Simulation summary

Within PET-MAD-S 1.6 (machine-learned potential), WMo₄Ge₃ (I4/mcm) is found to have a shear modulus (Hill average) of 105.8 GPa, a Young's modulus (Hill average) of 270.3 GPa, an elastic constant C11 of 388.2 GPa, an elastic constant C12 of 126.0 GPa, an elastic constant C13 of 119.1 GPa and an elastic constant C33 of 322.4 GPa.

SrCa₃Cu₄ (P3m1) was studied in PET-OMat-S (machine-learned potential), where its shear modulus (Hill average) equals 14.32 GPa, its Young's modulus (Hill average) equals 37.10 GPa, its elastic constant C11 equals 61.33 GPa, its elastic constant C12 equals 30.98 GPa, its elastic constant C13 equals 15.52 GPa and its elastic constant C33 equals 38.40 GPa.

Pd₉NiSb₂ (P4/mmm) was studied in PET-OMat-S (machine-learned potential), where its shear modulus (Hill average) equals 44.45 GPa, its Young's modulus (Hill average) equals 121.3 GPa, its elastic constant C11 equals 189.7 GPa, its elastic constant C12 equals 129.9 GPa, its elastic constant C13 equals 128.9 GPa and its elastic constant C33 equals 183.8 GPa.

Ac₂CrAlO₆ (P4/mmm) was studied in HSE (remark: not the ground state), where its shear modulus (Hill average) equals 130.4 GPa, its Young's modulus (Hill average) equals 321.7 GPa, its elastic constant C11 equals 382.5 GPa, its elastic constant C12 equals 102.2 GPa, its elastic constant C13 equals 119.1 GPa and its elastic constant C33 equals 364.8 GPa.

HfAlNbN₃ (P3̄m1) (P3̄m1 configuration, 33% heteroatomic pairs) was studied in PET-OMAD-S (machine-learned potential), where its shear modulus (Hill average) equals 147.0 GPa, its Young's modulus (Hill average) equals 371.9 GPa, its highest zone-centre vibration of the computed cell equals 691.4 cm⁻¹, its energy relative to the P3m1 order equals 21.17 meV/atom, its Poisson's ratio (Hill average) equals 0.265 and its longitudinal speed of sound in a polycrystal equals 7.037 km/s.

CuFeNi4 (Pmmm) was studied in MACE-MPA-0 (machine-learned potential), where its shear modulus (Hill average) equals 79.57 GPa, its Young's modulus (Hill average) equals 207.9 GPa, its Poisson's ratio (Hill average) equals 0.306, its longitudinal speed of sound in a polycrystal equals 5.722 km/s, its transverse speed of sound in a polycrystal equals 3.024 km/s and its elastic Debye temperature equals 449.0 K.

Within PET-MAD-S 1.6 (machine-learned potential), MgZrHg (P4/nmm) (remark: doubtful: it relaxed to a cell whose proportions differ from the given one's by over 8%) is found to have a shear modulus (Hill average) of 23.24 GPa, a Young's modulus (Hill average) of 62.60 GPa, an elastic constant C11 of 92.68 GPa, an elastic constant C12 of 51.32 GPa, an elastic constant C13 of 65.08 GPa and an elastic constant C33 of 69.18 GPa.

Within PET-OMAD-S (machine-learned potential), BeHg₃S₄ (R3m) is found to have a shear modulus (Hill average) of 17.41 GPa, a Young's modulus (Hill average) of 47.72 GPa, an elastic constant C11 of 74.87 GPa, an elastic constant C12 of 44.71 GPa, an elastic constant C13 of 50.47 GPa and an elastic constant C33 of 132.8 GPa.